Computed values

When Si: the Si(001) surface with 3 O and 3 H added, structure 5f0f78 is calculated with PBEsol, the energy from the start is -0.46 eV.